At the r2SCAN+D3(BJ)-ATM level, a palladium dopant on a silver site in AuAgF6 in No. 149 (1 in 6) shows a substitution energy of 0.1 eV.